Computed values

Crystal & Space group & Case & Method & Remark & Result \\
\hline
ZnO (P63mc) with Si on 6.25% of the Zn sites (2.6×10²¹ cm⁻³) & - & periodic array of neutral dopants, at the undoped r2SCAN lattice, no spin-orbit coupling & HSE06 on r2SCAN geometries & this method missed its lab check & calculated E$_{g}$(charged) − E$_{g}$(neutral) for the undoped host with as many extra electrons in jellium -0.489 eV; optical gap widening in a charged cell of the undoped host with as many extra electrons and a uniform positive background 2.499 eV; m*$_{e}$,opt of the undoped host at matched carrier density with jellium compensation 0.632 m₀; unscreened plasma energy ħω_p of the undoped host at the same electron density in jellium 3.40 eV \\
gaseous Ta(CH3O)5 & - & 10 Pa partial pressure, N$_{2}$ buffer gas at 100 Pa & unimolecular rate theory on PBE0-D3(BJ) & the same calculation in ωB97M-V missed its lab check on main-group rates; faster routes may be missing & log10 k$_{uni}$ (k$_{uni}$ in s⁻¹, summed over all one-step decomposition channels) at 100 °C -15.3; log10 k$_{uni}$ (k$_{uni}$ in s⁻¹, summed over all one-step decomposition channels) at 200 °C -8.1; log10 k$_{uni}$ (k$_{uni}$ in s⁻¹, summed over all one-step decomposition channels) at 300 °C -4.4; log10 k$_{uni}$ (k$_{uni}$ in s⁻¹, summed over all one-step decomposition channels) at 400 °C -1.9; T(k$_{tot}$ = 0.01 s⁻¹) for one-step unimolecular decomposition 395 °C \\
Al$_{2}$SiO$_{5}$ glass & - & reaction Al-O + H2O → Al-OH + H-O of one molecule with one Al-O bond, scission of a representative 1.8 Å bond, with 4 O around the attacked aluminum and 3 Al around the leaving oxygen, whose other bonds lie 123° and 127° from it & r2SCAN on r2SCAN+rVV10 geometries & barely checked against measurements; a learned potential made the glass; other bonds change too; probably about 0.2 eV too low, to judge by coupled cluster on molecules; the search is unsure in glasses with a metal; the attacked bond doesn't fully break & ΔE‡ (relative to the separated gas molecule and glass) 1.89 eV; E$_{a}$ (from the molecule's lowest state next to the bond) 0.98 eV \\
gaseous RuO2F & - & name: fluorodioxoruthenium & binary-encounter-Bethe (BEB) theory on Hartree-Fock orbitals with an ωB97M-V threshold & not checked against measurements; its ionization threshold is unsure; Hartree-Fock's electronic state may differ from DFT's & electron-impact TICS at 12 eV 0.0363 Å²; electron-impact TICS at 15 eV 0.312 Å²; electron-impact TICS at 20 eV 1.26 Å²; electron-impact TICS at 30 eV 3.50 Å²; electron-impact TICS at 50 eV 5.81 Å²; electron-impact TICS at 70 eV 6.74 Å² \\
Be-doped polar orthorhombic HfO$_{2}$ (Pca2₁) with Be on 3.12% of cation sites and charge-compensating vacancies on 1.56% of O sites & - & (111) film, +2% biaxial strain, Hf$_{31}$BeO$_{63}$ SQS cell, single domain, axis 1 = long axis, axis 3 ∥ P (fluorite reference) & PBEsol & not checked against measurements & d$_{33}$,f along the film normal 0.09 pm/V \\
2×1-reconstructed (100) face of silicon with one hydrogen atom chemisorbed on every dimer atom & - & band of the antisymmetric deformation of CH3 bonded to Si (6 modes per cell) at the reacting site after the step Si-H* + SiMe3(NMe2) → Si-SiMe3* + HNMe2, supercell cross-section 1.2 nm² & PBEsol & not checked against measurements; the product may have lower forms; rough, from few k-points & IR intensity per cell summed over both in-plane directions 46 km/mol \\
pristine Ru(0001) & - & reaction HfI4 → HfI4* (between the inhibitors) at a full inhibitor layer of bis(dimethylamino)dimethylsilane (bound by SiMe2(NMe2)2 → SiC6H17N2* + ½ H2; 1.9 per nm²), 1.57 nm² supercell, gas pressure 10 Pa & transition-state theory on rev-vdW-DF2//r2SCAN+rVV10 & not checked against measurements; from a constrained structure, not a true saddle; the inhibitors move aside, over an unknown barrier; the top may be a constrained point on the way into the layer; with estimated vibrations & Arrhenius E$_{a}$ of the reaction from the adsorbed state at 250 °C 0.83 eV; log10 of the first-order rate constant for reaction of the adsorbed species, in s⁻¹, at 250 °C 4.8; log10 of the reverse rate constant in s⁻¹ at 250 °C -12.0; log10 γ (γ = reaction probability per collision) at 250 °C -9.9 \\
Zn-doped Σ3 (111)[1$\bar{1}$0] coherent twin grain boundary of fcc Cu & - & on Cu sites, solute coverage 6.02 atoms/nm² & PBEsol + Landauer transport & the same calculation in r2SCAN missed its lab check on pure metals' clean boundaries; the solute hardly binds there; the solute's site lies off the boundary plane; may not be converged & excess specific resistance relative to the clean boundary 0.0191 fΩ m²; RA product 0.0457 fΩ m²; average electron reflection coefficient 4.85 %; ballistic Landauer conductance per unit area 1.061 ×10¹⁵ S/m² \\
an extra Pb atom in hydrogenated amorphous silicon carbonitride (SiCN:H) with 39% H & - & Fermi level at mid-gap & PBEsol on r2SCAN geometries & not checked against measurements; the glass is a bond-switching model; no lower charge was tried & lowest-energy charge state 0.00 e \\
the midpoint of the slip by 1/3[1-100] on (0001) in a random hcp Ru0.667W0.333 alloy & - & without segregation & r²SCAN & rough & rigid-body expansion along the fault-plane normal 0.07 Å \\
4-layer stack of InSe in AbbA BccB AbbA BccB stacking & - & stacking read from the bottom up, capitals denote anions, electrostatically doped in a symmetric double-gate geometry, carrier temperature 300 K, ions clamped & rev-vdW-DF2 & not checked against measurements & proportion of carriers residing in layer 1 from the bottom for a total sheet hole density of 3×10¹³ cm⁻² 0.20; proportion of carriers residing in layer 2 from the bottom for a total sheet hole density of 3×10¹³ cm⁻² 0.30; proportion of carriers residing in layer 3 from the bottom for a total sheet hole density of 3×10¹³ cm⁻² 0.31; proportion of carriers residing in layer 4 from the bottom for a total sheet hole density of 3×10¹³ cm⁻² 0.20; proportion of carriers residing in layer 1 from the bottom for a total sheet hole density of 1×10¹³ cm⁻² 0.17; proportion of carriers residing in layer 2 from the bottom for a total sheet hole density of 1×10¹³ cm⁻² 0.33 \\
H-covered Ge(110) & - & reaction Si3H8(g) + H* → Si2H5* + SiH4(g) (exchange with a surface group; the molecule's Si atom gives one of its own H atoms to the leaving group, and takes the surface's) at a surface Ge atom, periodic surface cell, 1.36 nm² & transition-state theory on RPBE//r2SCAN+rVV10 & not checked against measurements & log10 of the gas-surface reaction rate in s⁻¹ per free site at a reactant gas pressure of 1 Torr and 300 °C -16.8; log10 of the gas-surface reaction rate in s⁻¹ per free site at a reactant gas pressure of 1 Torr and 400 °C -14.1; log10 of the gas-surface reaction rate in s⁻¹ per free site at a reactant gas pressure of 1 Torr and 500 °C -12.1 \\
slab model of the tetragonal HfO$_{2}$ (112) surface (P42/nmc, free-standing, 8 cation layers) & - & planes indexed using lattice constants 3.6, 3.6, 5.2 Å, surface oxygen replaced by NH, 1 on each face of the 36 Å² cell & HSE06 on r2SCAN+rVV10 geometries & not checked against measurements; it may have no barrier to the lower form; sensitive to the arrangement of H; only metastable & magnitude of the vacuum-level offset between the two faces 0.00 eV; shift in bulk-based ionization potential from the bare-slab value (averaged over both surfaces) 1.12 eV \\
shorted MIM capacitor with a wurtzite Al$_{0.67}$Sc$_{0.33}$N(0001) dielectric and Pt(111) electrodes & - & 8 cation planes thick, ordered alloy with zigzag chains of the rarer cation, fcc Pt strained to fit the film, abrupt single-domain model, with 1/3 N added for each outermost cation at its top interface, polarized away from the top interface & TASK on r2SCAN+rVV10 geometries & the same calculation in HSE06 missed its lab check & E$_{C}$ − E$_{F}$ at the interface that the polarisation points away from 2.79 eV; Schottky barrier for electrons Φ$_{Bn}$ (P toward the contact) 2.64 eV; p-type SBH (polarization away from the interface) 1.14 eV; p-type Schottky barrier with polarisation pointing towards the interface 1.29 eV \\
gaseous TaCl4(OAc)⁻ & - & doublet, anion of: (acetato)tetrachlorotantalum & ωB97X-D3(BJ) & - & max. bond angle Cl-Ta-O 152 deg; angle subtended at Ta by two O atoms 60 deg \\
Σ49 (9-14)[11-2] symmetric tilt grain boundary in bcc Nb & - & - & PBEsol & the same calculation in r2SCAN missed its lab check; a lower structure may exist; may depend on the cell's size & GBE (grain boundary energy) 1.427 J/m^2 \\
dangling bond on an N atom bonded to three Ga, near the Al$_{2}$O$_{3}$–GaN(0001) interface & - & interface 2 (Al$_{2}$O$_{3}$ on N-polar GaN(000$\bar{1}$)), 1.2 Å into the GaN & HSE06 & one site in one model; this method failed its lab check on Si and SiC & thermodynamic charge transition level ε(0/-1) referenced to the GaN valence band maximum 1.28 eV \\
initially bare β-Si3N4(10-10), after adsorbing 13.6 Cl per nm² & - & reaction Cl(g) → Cl(surface), 1.32 nm² cell & RPBE//r2SCAN+rVV10 & not checked against measurements; a rebuilt layer, which a real surface needn't reach & mean energy change of the reaction on going from zero to this coverage -1.89 eV \\
a-InGaZnO$_{4}$ cooled at a rate of 270 × 10¹² K/s & - & Ga atom (bonded to 4 O; 3.50 Å from the defect) at an O vacancy holding two H (charge +2; as one H on metal and a hydroxyl; the missing O was bonded to 2 In and 1 Ga; nearest metals Ga at 1.8 Å, In at 2.4 Å, Zn at 2.9 Å, In at 3.0 Å and In at 3.7 Å) & r²SCAN & not checked against measurements; a learned potential made the glass; without the cell's charged background, about 0.2 eV higher per unit of positive charge; with the core hole its sign may differ & initial-state Ga 1s core-level binding energy shift relative to the Ga average in the defect-free film 0.15 eV; Ga 1s binding energy shift in the initial-state approximation, relative to the same atom without the defect 0.15 eV \\
an adlayer of CO on Al-terminated Al3Ta(110) & - & 1.4 nm² cell & rev-vdW-DF2 & not checked against measurements; at best metastable in rev-vdW-DF2 & ΔE$_{ads}$ per adsorbate (mean, 13.6 nm^-2, negative = exothermic) -0.62 eV \\
amorphous In-Ga-Zn oxide (In:Ga:Zn = 5:1:3) & - & Zn atom (bonded to 4 O at 1.94 to 2.03 Å), defect-free, quenched sample 3 & LAK on r2SCAN geometries & such values missed their lab check; a learned potential made the glass & ⁶⁷Zn quadrupolar coupling constant C_Q 21.4 MHz \\
a bilayer of GaSe-type Ga2SSe (Se-Ga-Ga-S from the bottom) on H-MoTe2 in AbA BaaB stacking & - & sites lettered from the bottom, anions in capitals, strained to a common lattice & optB86b-vdW & not checked against measurements & Δφ (electrostatic potential in vacuum, above minus below) -217.3 mV; wavenumber of the rigid-layer shear mode 15.2 cm^-1; rigid-layer breathing mode frequency 26.8 cm^-1 \\
amorphous InGaO_x (In/Ga = 3/1) & - & In atom (bonded to 5 O; to 6 O without the defect; 3.92 Å from the defect) at interstitial H (charge -1; as a hydroxyl; nearest metals In at 2.6 Å, In at 2.6 Å, In at 2.7 Å, Ga at 2.8 Å and Ga at 2.9 Å) & r²SCAN & such values missed their lab check, which had only other elements; a learned potential made the glass; it may ionize in a larger cell; metals trap two of the electrons, and in HSE06 such forms are almost never as stable as charge +1; the sign means little, as η is near 1 & quadrupole coupling constant C_Q of ¹¹⁵In -255 MHz; asymmetry η$_{Q}$ of the quadrupole coupling tensor 0.95 \\
polar orthorhombic (Pca21) ZrO$_{2}$ with Sn on 3.12% of the cation sites & - & cell relaxed to zero stress, single Zr$_{31}$SnO$_{64}$ SQS, all units switched together via the tetragonal structure & LDA & not checked against measurements & polarization switching barrier 37.1 meV per formula unit; energy difference between the reversed and initial states at fixed dopant positions 0.0 meV per formula unit; ferroelectric polarization P$_{s}$ along c, half of the total reversal 2P_s 55.7 μC/cm2 \\
4H-silicon carbide & P6$_{3}$mc & In$_\text{Si}$ center, 4H host, defect of charge -1 at the Si site having 4 C atoms between 1.89 and 1.90 Å away & r²SCAN & such values missed their lab check; the frozen core may make Si's shifts 10 to 20% too large & initial-state chemical shift of the Si 2p binding energy with respect to the defect-free host, averaged over 11 atoms located 3.1 Å from the center of the defect -0.51 eV \\
SiHCl$_{2}$_ads on iridium (111) & - & - & r2SCAN+rVV10//rev-vdW-DF2 & the same calculation in rev-vdW-DF2 missed its lab check & formation energy referenced to gas-phase HCl, SiH$_{4}$ and H$_{2}$ -3.68 eV \\
reactant complex of the gas-phase ligand exchange Cu(hfac)(vtms) + AlH3 → CuH(vtms) + AlH2(hfac) & - & singlet; hfac: hexafluoroacetylacetonate, vtms: vinyltrimethylsilane, SiC5H12 & PBE0-D3(BJ)//ωB97X-D3(BJ) & not checked against measurements & H(298 K) − ΣH(free reactants, 298 K) -69.7 kJ/mol \\
gas-phase dissociative ionization e⁻ + PH(NHMe)2 → PH(NHMe) + NHMe⁺ (rearranged) + 2 e⁻ & - & - & CCSD(T)//ωB97X-D3(BJ) & not checked against measurements & thermochemical threshold at 0 K 9.11 eV \\
IrAl & Pm-3m & N trapped at a vacancy of Ir, N next to 4 Al and 1 Ir, including the vacancy's formation, N taken from NH3 with release of H2, removed Ir referred to the pure element & PBEsol on rescaled r2SCAN geometries & not checked against measurements; the real crystal is probably full of vacancies, unlike this ideal one & solution energy without ZPE correction 2.53 eV; solution energy E$_{sol}$ with r²SCAN ZPE 2.12 eV \\
zinc-blende ZnSe & F-43m & N on Se's site next to interstitial H, charge 0, C3v symmetry, local vibrational mode: the 2nd highest of 4, a bend or wag of H across its bond to N, 2-fold degenerate & r²SCAN & - & KE(defect H)/KE(mode) 0.90; KE(defect N)/KE(mode) 0.10 \\
RhSi on Si-terminated RhSi(011) (MnP prototype, b < a < c) by thermal ALD (pulse order: Rh(acac)3, SiH$_{3}$Cl) & - & doses: 10 Pa for 2 s then 100 Pa for 10 s, with 5 s purges, acac: acetylacetonate & a mean-field microkinetic model on r2SCAN+rVV10//rev-vdW-DF2 (worse than guessing on published processes) & this model missed its lab check; growth from the precursor alone may be false; the model has no sink for the precursor's carbon, so any that stays limits growth; some by-products' volatility is assumed; no growth of RhSi, with solid SiC favoured; that may be false, as this functional puts deposition too far uphill; not yet steady & net Rh deposition per ALD cycle at 100 °C 0.00 atoms/nm²; net Si deposition per ALD cycle at 100 °C 0.00 atoms/nm² \\
cubic nickel & Fm$\bar{3}$m & Ga$_\text{Ni}$ center & PBEsol & - & m$_{loc}$ (solute) 0.0 μB; defect-induced change in total magnetic moment -2.4 μB \\